First-principles data

We ran TASK on an O vacancy near the interface of a SiO2 layer on the polar faces of GaN (2.5 Å into amorphous SiO2 from interface 1 (Ga face, (0001), of GaN)) (remark: one site in one model; a metastable level in HSE06; the same calculation in HSE06 missed its lab check) and found that its energy of the +1/0 transition level relative to the valence-band edge of GaN is 0.50 eV.

We ran HSE06 on a Ga vacancy near the Al2O3/GaN(0001) interface (interface 1 (Al2O3 on Ga-polar GaN(0001)), 0.8 Å into the GaN) (remark: one site in one model; a metastable level; a broken-symmetry spin state; this method missed its lab check) and found that its energy of the 0/-1 transition level relative to the valence-band edge of GaN is 1.13 eV.